Simulation summary

Fe<sub>2</sub>Ni<sub>8</sub>PdPt (P2/m) by GGA-PBE → net magnetization 0.95 Bohr magnetons per atom
ZnSiN2 (P3m1) by MACE-MPA-0 (machine-learned potential) → incompressibility 165 GPa